crystal  symmetry  functional  ρ [g/cm^3]  formation energy with respect to competing phases [meV/atom]  DOS(E_F) [per eV per atom]
NbCd2AgF6  R-3  vdW-DF3-opt2  5.74  46  0.09